rev-vdW-DF2 run on Al(N(CH₃)₂)3F(ads) on aluminum/rhodium-terminated RhAl(110) finished: aluminum–fluorine bond length in the adsorbate = 1.69 Å
rev-vdW-DF2 run on AlH(CH₃)₂F on Al/Ir-terminated IrAl(110) (remark: a bond is so stretched that an adsorbate may be little more than its pieces; some starts fell apart, so it may be short-lived) finished: aluminum–fluorine bond length in the adsorbate = 1.82 Å